Computed values

SrTiO₃ (perovskite), pseudomorphic (110) layer, biaxial strain ε∥ = +0.5%, Cc by PBEsol (remark: not checked against measurements) → strain energy referenced to the fully relaxed, stress-free cell 2.1 meV per formula unit, average in-plane stress (tensile positive) 1.5 GPa
SrTiO₃ (perovskite), coherent (111) epilayer on BaSnO₃ substrate, SG Cc by PBEsol (remark: not checked against measurements) → strain energy referenced to the fully relaxed, stress-free cell 337.5 meV per formula unit, average in-plane stress (tensile positive) 13.2 GPa, in-plane biaxial strain (tensile positive) 5.89 %
Al-doped rutile TiO₂ with 2 Al replacing Ti and 1 O vacancy per 8 formula units, most stable configuration found, (101)-oriented film, -2% in-plane biaxial strain, P1 symmetry by r²SCAN+rVV10 (remark: not checked against measurements) → strain energy referenced to the fully relaxed, stress-free cell 26.9 meV per formula unit, average in-plane stress (tensile positive) -7.4 GPa
rutile TiO2 with 1 Al for Ti and 1 interstitial H in 8 formula units, lowest arrangement found, (101) film clamped to the lattice of IrO2, space group P1 by PBEsol (remark: not checked against measurements; for one orientation of the dopants) → strain energy referenced to the fully relaxed, stress-free cell 8.9 meV per formula unit, average in-plane stress (tensile positive) -2.7 GPa, in-plane strain εa imposed through the basal lattice constant (tensile > 0) -2.49 %, in-plane strain ε∥ applied via c (> 0 for tension) 7.48 %
anatase phase of TiO₂, (001) epi layer, imposed strain = 50% of the fully clamped value on LaNiO₃, sp. gr. I41/amd by r²SCAN+rVV10 (remark: not checked against measurements) → strain energy referenced to the fully relaxed, stress-free cell 1.0 meV per formula unit, average in-plane stress (tensile positive) 1.3 GPa, in-plane biaxial strain (tensile positive) 0.41 %
Be-alloyed rock-salt MgO containing 4 Be in place of Mg per 16 formula units, single quasirandom cell, (111) film, biaxial strain ε∥ = -1%, SG P1 by LDA (remark: not checked against measurements; for one orientation of the dopants) → strain energy referenced to the fully relaxed, stress-free cell 3.7 meV per formula unit, average in-plane stress (tensile positive) -3.4 GPa
MgO (rock salt), film orientation: (111), biaxial strain: -2%, SG: R3̄m by PBEsol (remark: not checked against measurements) → strain energy referenced to the fully relaxed, stress-free cell 19.4 meV per formula unit, average in-plane stress (tensile positive) -8.6 GPa
SrTiO₃ (perovskite, 4 f.u. cell, 1 La in place of Sr, 1 Al in place of Ti), lowest-energy arrangement considered, (001) film with in-plane lattice parameters fixed to those of SrMoO₃, SG P1 by r²SCAN+rVV10 (remark: not checked against measurements; for one orientation of the dopants) → strain energy referenced to the fully relaxed, stress-free cell 79.2 meV per formula unit, average in-plane stress (tensile positive) 7.3 GPa, in-plane biaxial strain (tensile positive) 2.48 %
rutile-phase TiO₂ with 1 substitutional Hf on the Ti sublattice per 8-formula-unit supercell, P1 structure, (101) film constrained to the SnO₂ lattice by r²SCAN+rVV10 (remark: not checked against measurements; for one orientation of the dopants) → strain energy referenced to the fully relaxed, stress-free cell 77.0 meV per formula unit, average in-plane stress (tensile positive) 9.5 GPa, in-plane strain εa imposed through the basal lattice constant (tensile > 0) 2.74 %, in-plane strain ε∥ applied via c (> 0 for tension) 7.18 %
Sr₄Ti₃O₁₀ member of the Ruddlesden-Popper homologous series, (001) film clamped to the lattice of SrVO3, space group Cmce by LDA (remark: not checked against measurements) → strain energy referenced to the fully relaxed, stress-free cell 151.4 meV per formula unit, average in-plane stress (tensile positive) -6.1 GPa, in-plane biaxial strain (tensile positive) -1.89 %
anatase phase of TiO₂, (001)-oriented film, in-plane lattice constants fixed to those of CaRuO₃, space group I41/amd by r²SCAN+rVV10 (remark: not checked against measurements) → strain energy referenced to the fully relaxed, stress-free cell 8.1 meV per formula unit, average in-plane stress (tensile positive) 3.4 GPa, in-plane biaxial strain (tensile positive) 1.10 %
anatase TiO2 with 1 Si for Ti in 8 formula units, (101) film at 0% biaxial strain, space group P-42m by r²SCAN+rVV10 (remark: not checked against measurements) → strain energy referenced to the fully relaxed, stress-free cell 0.0 meV per formula unit, average in-plane stress (tensile positive) 0.0 GPa